Q: What does transition-state theory on r2SCAN+rVV10 give for the reaction O-H* + Ru(EtCp)2 → O-Ru(EtCp)* + EtCpH (Ru(EtCp)2 = bis(ethylcyclopentadienyl)ruthenium) at a full inhibitor layer of tris(dimethylamino)(methyl)silane (bound by SiMe(NMe2)3 + H* → SiC5H15N2* + C2H7N; 1.4 per nm²) on amorphous SiO2 with 4.1 OH per nm² (1.45 nm² cell, gas at 10 Pa) (remark: not checked against measurements; one patch of a glass that a learned potential made; the slab has a lower form; with estimated vibrations)?
A: The common logarithm of k$_{des}$ in s⁻¹ for the volatile product at 250 °C is 2.6 and the lg(r$_{f}$ / s⁻¹) per site, reverse reaction excluded, T = 250 °C is -19.0.